DFT results

## diamond cubic Si, substitutional tin next to interstitial fluorine, charge 0, spin 1/2, about Cs symmetry, nucleus: Si with 4 Si at 2.36 Å, 4.45 Å from the atom with the most spin, mean of 3 alike
r2SCAN on HSE06 geometries results
remark: this charge is never the stable one; probably depends on the cell's size; the isotropic part lacks core polarization
Si-29 contact hyperfine constant: -31.9 MHz
²⁹Si dipolar hyperfine coupling T (A∥ = a_iso + 2T): 0.28 MHz

## 4H-SiC in P63mc, vacancy of Si next to interstitial O, 4H polytype, charge -1, spin 1/2, on the hexagonal site of Si, about Cs symmetry, nucleus: Si with 4 C at 1.84 to 1.90 Å, 1.84 Å from the atom with the most spin
PBEsol on HSE06 geometries results
remark: the isotropic part lacks core polarization
Si-29 contact hyperfine constant: 19.4 MHz
²⁹Si dipolar hyperfine coupling T (A∥ = a_iso + 2T): 0.22 MHz

## beta-Si3N4, silicon-on-nitrogen antisite next to a nitrogen vacancy, charge +1, spin 1/2, on the N site with 3 Si at a mean 1.73 Å and the N site with 3 Si at a mean 1.74 Å, about C1 symmetry, nucleus: Si with 4 N at 1.72 to 1.73 Å, 2.9 Å from the atom with the most spin
r2SCAN on HSE06 geometries results
remark: the isotropic part lacks core polarization
Si-29 contact hyperfine constant: -26.5 MHz
²⁹Si dipolar hyperfine coupling T (A∥ = a_iso + 2T): -2.22 MHz